Computed values

PET-OMat-S (machine-learned potential) gives InGa5P3Sb3 [P3m1] an elastic constant C<sub>44</sub> of 20.79 GPa, a Voigt-Reuss-Hill Poisson ratio ν<sub>VRH</sub> of 0.289, an empirical-model Hv of 3.762 GPa, a speed of sound (longitudinal, polycrystalline) of 4.160 km/s, a transverse acoustic velocity v<sub>T</sub> in polycrystalline form of 2.264 km/s and an elastic-constant Debye temperature T<sub>D</sub> of 253.1 K. SevenNet-0 (machine-learned potential) gives KInC2O6 [R-3] an elastic constant C<sub>44</sub> of 13.45 GPa, a Voigt-Reuss-Hill Poisson ratio ν<sub>VRH</sub> of 0.297, a speed of sound (longitudinal, polycrystalline) of 4.505 km/s, a transverse acoustic velocity v<sub>T</sub> in polycrystalline form of 2.420 km/s and an elastic-constant Debye temperature T<sub>D</sub> of 334.9 K. SevenNet-l3i5 (machine-learned potential) predicts that Al<sub>3</sub>MoTi<sub>4</sub> [P4/mmm, #123] has an elastic constant C<sub>44</sub> of 52.73 GPa and a Voigt-Reuss-Hill Poisson ratio ν<sub>VRH</sub> of 0.424. PET-OMAD-S (machine-learned potential) predicts that Mg3RhCd2 [P4/mmm] has an elastic constant C<sub>44</sub> of 47.81 GPa, a Voigt-Reuss-Hill Poisson ratio ν<sub>VRH</sub> of 0.291, a speed of sound (longitudinal, polycrystalline) of 4.212 km/s, a transverse acoustic velocity v<sub>T</sub> in polycrystalline form of 2.288 km/s and an elastic-constant Debye temperature T<sub>D</sub> of 288.9 K. PET-OMat-S (machine-learned potential) gives Ga<sub>3</sub>PdSr [I4mm, #107] an elastic constant C<sub>44</sub> of 26.34 GPa, a Voigt-Reuss-Hill Poisson ratio ν<sub>VRH</sub> of 0.329, a speed of sound (longitudinal, polycrystalline) of 3.858 km/s, a transverse acoustic velocity v<sub>T</sub> in polycrystalline form of 1.946 km/s and an elastic-constant Debye temperature T<sub>D</sub> of 234.6 K. PET-MAD-S 1.6+D3(BJ) (machine-learned potential) gives IrNaS<sub>2</sub> [R-3m, #166] an elastic constant C<sub>44</sub> of 38.25 GPa, a Voigt-Reuss-Hill Poisson ratio ν<sub>VRH</sub> of 0.262, a speed of sound (longitudinal, polycrystalline) of 4.419 km/s, a transverse acoustic velocity v<sub>T</sub> in polycrystalline form of 2.511 km/s and an elastic-constant Debye temperature T<sub>D</sub> of 321.6 K. PET-OMat-S (machine-learned potential) gives NbZrC [P-62m, #189] an elastic constant C<sub>44</sub> of 112.3 GPa, a Voigt-Reuss-Hill Poisson ratio ν<sub>VRH</sub> of 0.309, a speed of sound (longitudinal, polycrystalline) of 6.376 km/s, a transverse acoustic velocity v<sub>T</sub> in polycrystalline form of 3.350 km/s and an elastic-constant Debye temperature T<sub>D</sub> of 458.5 K. PET-MAD-S 1.6 (machine-learned potential) predicts that BiIn<sub>2</sub>LiI<sub>6</sub> [R3, #146] has an elastic constant C<sub>44</sub> of 3.36 GPa, a Voigt-Reuss-Hill Poisson ratio ν<sub>VRH</sub> of 0.311, a speed of sound (longitudinal, polycrystalline) of 1.730 km/s, a transverse acoustic velocity v<sub>T</sub> in polycrystalline form of 0.906 km/s and an elastic-constant Debye temperature T<sub>D</sub> of 84.71 K. PET-OMat-S (machine-learned potential) gives ZnNa<sub>2</sub>GeTe<sub>4</sub> [I-4, #82] an elastic constant C<sub>44</sub> of 10.88 GPa, a Voigt-Reuss-Hill Poisson ratio ν<sub>VRH</sub> of 0.350, a speed of sound (longitudinal, polycrystalline) of 2.651 km/s, a transverse acoustic velocity v<sub>T</sub> in polycrystalline form of 1.274 km/s and an elastic-constant Debye temperature T<sub>D</sub> of 130.4 K. PET-MAD-S 1.6 (machine-learned potential) gives InGa2AlSb4 [R3m] an elastic constant C<sub>44</sub> of 22.72 GPa, a Voigt-Reuss-Hill Poisson ratio ν<sub>VRH</sub> of 0.271, an empirical-model Hv of 3.826 GPa, a speed of sound (longitudinal, polycrystalline) of 3.929 km/s, a transverse acoustic velocity v<sub>T</sub> in polycrystalline form of 2.204 km/s and an elastic-constant Debye temperature T<sub>D</sub> of 233.5 K. PET-OMAD-S (machine-learned potential) predicts that InRh<sub>2</sub>Ta<sub>2</sub> [I4/mmm, #139] has an elastic constant C<sub>44</sub> of 71.72 GPa and a Voigt-Reuss-Hill Poisson ratio ν<sub>VRH</sub> of 0.364. EAM (force field) predicts that Al<sub>2</sub>PtMo<sub>5</sub> [P-4m2, #115] has an elastic constant C<sub>44</sub> of 75.15 GPa, a Voigt-Reuss-Hill Poisson ratio ν<sub>VRH</sub> of 0.311, a speed of sound (longitudinal, polycrystalline) of 5.896 km/s, a transverse acoustic velocity v<sub>T</sub> in polycrystalline form of 3.087 km/s and an elastic-constant Debye temperature T<sub>D</sub> of 405.6 K.